PBEsol predicts that KAgTe (space group P4/nmm, no. 129) ([100] axis strained uniaxially by +1%) has a lowest ω_opt(Γ) (< 0 if imaginary) of 11.56 cm⁻¹.